Task: estimate the r²SCAN on HSE06 geometries result for the complex formed by Sc on the Si site and P on the C site in 4H-silicon carbide (4H polytype, charge +1, spin 1/2, on the quasi-cubic site of C and the quasi-cubic site of Si, about Cs symmetry, nucleus: C with 3 Si at 1.83 to 1.85 Å and 1 Sc at 2.07 Å, 3.68 Å from the atom with the most spin, mean of 2 alike).
Answer: net spin on the atom (in its Voronoi cell) 0.024 electrons

Task: estimate the HSE06 result for the complex formed by F on the O site and F on the O site in ferroelectric orthorhombic hafnium dioxide (charge -1, spin 1/2, on the O site with 3 Hf at a mean 2.10 Å and the O site with 4 Hf at a mean 2.18 Å, about C1 symmetry, nucleus: F with 3 Hf at 2.12 to 2.30 Å, 1 F at 2.24 Å and 2 O at 2.32 to 2.43 Å, part of the defect, 3.28 Å from the atom with the most spin) (remark: this charge is never the stable one; the electron may be partly the host's own).
Answer: net spin on the atom (in its Voronoi cell) 0.019 electrons, net s spin on the atom (in its PAW sphere) 0.001 electrons and net p spin on the atom (in its PAW sphere) 0.003 electrons